First-principles data

We ran transition-state theory on r²SCAN+rVV10 on one NO molecule in hydrogenated a-C containing 36 atom % H (C96H54 supercell) (at the migration bottleneck of one glass model, centred 1.56 Å from the nearest atom before gas insertion, tightest contact 1.91 Å from guest N to host H) (remark: not checked against measurements; the glass is a bond-switching model; the search can miss sites where the gas takes an electron or reacts; may hold only below about 10^5 Pa; the gas reacts beyond the saddle; uncertain by an order of magnitude or more; a real film may be far more permeable) and found that its decadic logarithm of the gas permeability coefficient in mol·m⁻¹·s⁻¹·Pa⁻¹ for that cell at infinite dilution and 25 °C is -36.9. We ran transition-state theory on r²SCAN+rVV10 on one Ar atom in amorphous HfO2 (at one cell's bottleneck, in a ring of 4 Hf and 4 O atoms, centred 2.03 Å from the nearest atom of the undisturbed glass, closest contact Ar to O 2.41 Å) (remark: not checked against measurements; a learned potential made the glass; bonds of the glass change; a lower path may be missing; uncertain by an order of magnitude or more; a real film may be far more permeable) and found that its decadic logarithm of the gas permeability coefficient in mol·m⁻¹·s⁻¹·Pa⁻¹ for that cell at infinite dilution and 25 °C is -85.6, its decadic logarithm of the gas permeability coefficient in mol·m⁻¹·s⁻¹·Pa⁻¹ for that cell at infinite dilution and 200 °C is -59.4 and its decadic logarithm of the gas permeability coefficient in mol·m⁻¹·s⁻¹·Pa⁻¹ for that cell at infinite dilution and 400 °C is -46.0. When one Ar atom in Si36N22C28H54 model of a-SiCN:H at 39 at% H (in the ring of 13 Si, 10 C and 3 N atoms forming one cell's bottleneck, centered 1.73 Å from the closest atom of the undeformed glass, with a closest contact of 2.40 Å between Ar and H) is calculated with transition-state theory on r²SCAN+rVV10 (remark: not checked against measurements; the glass is a bond-switching model; the top is approximate, as no saddle converged; uncertain by an order of magnitude or more; a real film may be far more permeable), the decadic logarithm of the gas permeability coefficient in mol·m⁻¹·s⁻¹·Pa⁻¹ for that cell at infinite dilution and 25 °C is -25.0, the decadic logarithm of the gas permeability coefficient in mol·m⁻¹·s⁻¹·Pa⁻¹ for that cell at infinite dilution and 200 °C is -21.0 and the decadic logarithm of the gas permeability coefficient in mol·m⁻¹·s⁻¹·Pa⁻¹ for that cell at infinite dilution and 400 °C is -18.9. We ran transition-state theory on PBE0-D3(BJ) on r²SCAN+rVV10 geometries on one Cl2 molecule in fluorosilicate glass (SiOF) with 7% F (modelled as Si36F8O68) (remark: not checked against measurements; the glass is a bond-switching model; uncertain by an order of magnitude or more; a real film may be far more permeable) and found that its dilute-gas permeability at 200 °C (log10 of the value in mol/(m s Pa), median of 5 cells) is -27.7, its dilute-gas permeability at 400 °C (log10 of the value in mol/(m s Pa), median of 5 cells) is -24.2 and its dilute-gas permeability at 900 °C (log10 of the value in mol/(m s Pa), median of 5 cells) is -20.6. When one CO molecule in a-SiO2 after densification (at the bottleneck of one simulation cell, within a ring of 9 Si and 9 O, centered 2.12 Å from the nearest atom of the unperturbed glass, shortest contact C···O 2.38 Å) is calculated with transition-state theory on r²SCAN+rVV10 (remark: not checked against measurements; the glass is a bond-switching model; uncertain by an order of magnitude or more; a real film may be far more permeable), the decadic logarithm of the gas permeability coefficient in mol·m⁻¹·s⁻¹·Pa⁻¹ for that cell at infinite dilution and 25 °C is -49.3, the decadic logarithm of the gas permeability coefficient in mol·m⁻¹·s⁻¹·Pa⁻¹ for that cell at infinite dilution and 200 °C is -37.0, the decadic logarithm of the gas permeability coefficient in mol·m⁻¹·s⁻¹·Pa⁻¹ for that cell at infinite dilution and 400 °C is -30.7 and the decadic logarithm of the gas permeability coefficient in mol·m⁻¹·s⁻¹·Pa⁻¹ for that cell at infinite dilution and 900 °C is -24.3. We ran transition-state theory on r²SCAN+rVV10 on one CH4 molecule in organosilicate glass (SiCOH) with one methyl group to each Si (modelled as Si22C22O33H66) (at one cell's bottleneck, centred 1.88 Å from the nearest atom of the undisturbed glass, closest contact H to H 2.06 Å) (remark: not checked against measurements; the glass is a bond-switching model; what the saddle joins is unconfirmed; the top is approximate, as no saddle converged; uncertain by an order of magnitude or more; a real film may be far more permeable) and found that its decadic logarithm of the gas permeability coefficient in mol·m⁻¹·s⁻¹·Pa⁻¹ for that cell at infinite dilution and 25 °C is -20.0, its decadic logarithm of the gas permeability coefficient in mol·m⁻¹·s⁻¹·Pa⁻¹ for that cell at infinite dilution and 200 °C is -17.8 and its decadic logarithm of the gas permeability coefficient in mol·m⁻¹·s⁻¹·Pa⁻¹ for that cell at infinite dilution and 400 °C is -16.6. When one N2 molecule in Si2N2O (amorphous) (at one cell's bottleneck, in a ring of 6 Si, 5 N and 1 O atoms, centred 1.83 Å from the nearest atom of the undisturbed glass, closest contact N to N 2.33 Å) is calculated with transition-state theory on r²SCAN+rVV10 (remark: not checked against measurements; a learned potential made the glass; for the intact gas, which may also react with the glass; uncertain by an order of magnitude or more; a real film may be far more permeable), the decadic logarithm of the gas permeability coefficient in mol·m⁻¹·s⁻¹·Pa⁻¹ for that cell at infinite dilution and 25 °C is -82.1, the decadic logarithm of the gas permeability coefficient in mol·m⁻¹·s⁻¹·Pa⁻¹ for that cell at infinite dilution and 200 °C is -57.6, the decadic logarithm of the gas permeability coefficient in mol·m⁻¹·s⁻¹·Pa⁻¹ for that cell at infinite dilution and 400 °C is -45.1 and the decadic logarithm of the gas permeability coefficient in mol·m⁻¹·s⁻¹·Pa⁻¹ for that cell at infinite dilution and 900 °C is -32.4. When one H2O molecule in silicon oxycarbide (amorphous, 9 at% C, 0 at% H, model formula Si42C10O64) (at one cell's limiting aperture, a ring window of 14 Si, 2 C and 12 O atoms, centered 2.95 Å from the closest atom of the undeformed glass, nearest contact H–O 2.17 Å) is calculated with transition-state theory on r²SCAN+rVV10 (remark: not checked against measurements; the glass is a bond-switching model; for the intact gas, which may also react with the glass; uncertain by an order of magnitude or more; a real film may be far more permeable), the decadic logarithm of the gas permeability coefficient in mol·m⁻¹·s⁻¹·Pa⁻¹ for that cell at infinite dilution and 200 °C is -11.9, the decadic logarithm of the gas permeability coefficient in mol·m⁻¹·s⁻¹·Pa⁻¹ for that cell at infinite dilution and 400 °C is -12.5 and the decadic logarithm of the gas permeability coefficient in mol·m⁻¹·s⁻¹·Pa⁻¹ for that cell at infinite dilution and 900 °C is -12.9. When one Kr atom in organosilicate glass (SiCOH) with one methyl group to three Si (modelled as Si30C10O55H30) is calculated with transition-state theory on r²SCAN on r²SCAN+rVV10 geometries (remark: not checked against measurements; the glass is a bond-switching model; uncertain by an order of magnitude or more; a real film may be far more permeable), the dilute-gas permeability at 25 °C (log10 of the value in mol/(m s Pa), median of 5 cells) is -29.4, the dilute-gas permeability at 200 °C (log10 of the value in mol/(m s Pa), median of 5 cells) is -23.6 and the dilute-gas permeability at 400 °C (log10 of the value in mol/(m s Pa), median of 5 cells) is -20.7. When one H2O molecule in phosphosilicate glass with one P to eight Si (modelled as Si32P4O74) (at one cell's bottleneck, in a ring of 8 Si and 8 O atoms, centred 1.46 Å from the nearest atom of the undisturbed glass, closest contact H to O 1.56 Å) is calculated with transition-state theory on r²SCAN+rVV10 (remark: not checked against measurements; the glass is a bond-switching model; a lower path may be missing; uncertain by an order of magnitude or more; a real film may be far more permeable), the decadic logarithm of the gas permeability coefficient in mol·m⁻¹·s⁻¹·Pa⁻¹ for that cell at infinite dilution and 200 °C is -18.6, the decadic logarithm of the gas permeability coefficient in mol·m⁻¹·s⁻¹·Pa⁻¹ for that cell at infinite dilution and 400 °C is -17.8 and the decadic logarithm of the gas permeability coefficient in mol·m⁻¹·s⁻¹·Pa⁻¹ for that cell at infinite dilution and 900 °C is -16.9. We ran transition-state theory on r²SCAN+rVV10 on one Ne atom in Nb2O5 (amorphous) (at the bottleneck of one simulation cell, within a ring of 5 Nb and 5 O, centered 2.13 Å from the nearest atom of the unperturbed glass, shortest contact Ne···O 2.33 Å) (remark: not checked against measurements; a learned potential made the glass; uncertain by an order of magnitude or more; a real film may be far more permeable) and found that its decadic logarithm of the gas permeability coefficient in mol·m⁻¹·s⁻¹·Pa⁻¹ for that cell at infinite dilution and 25 °C is -25.1, its decadic logarithm of the gas permeability coefficient in mol·m⁻¹·s⁻¹·Pa⁻¹ for that cell at infinite dilution and 200 °C is -21.0 and its decadic logarithm of the gas permeability coefficient in mol·m⁻¹·s⁻¹·Pa⁻¹ for that cell at infinite dilution and 400 °C is -18.9. When one triplet O2 molecule in amorphous H12Si108 (a-Si:H, 10 at.% H) is calculated with transition-state theory on r²SCAN+rVV10 (remark: not checked against measurements; a learned potential made the glass; the search can miss sites where the gas takes an electron or reacts; for the intact gas, which may also react with the glass; may be too low, as a cell with no path isn't counted; uncertain by an order of magnitude or more; a real film may be far more permeable; in some cells the gas reacts beyond the saddle, or another electronic state may be lower), the log10 of the permeability in mol/(m s Pa) (dilute gas, 25 °C, median from one cell) is -36.2, the log10 of the permeability in mol/(m s Pa) (dilute gas, 200 °C, median from one cell) is -28.5 and the log10 of the permeability in mol/(m s Pa) (dilute gas, 400 °C, median from one cell) is -24.5.